Simulation summary

| formula | space group | functional | longitudinal sound velocity v_l (polycrystalline) [km s⁻¹] | polycrystalline shear wave velocity [km s⁻¹] | θ_D^el [K] |
|---|---|---|---|---|---|
| La3AlGa3 | No. 44 | PBEsol | 3.801 | 1.999 | 226.2 |